VHfS4 (P-3m1, trigonal), -3.6% equibiaxial strain in (0001)
functional: rev-vdW-DF2
strain component in the direction normal to (0001): 1.595 %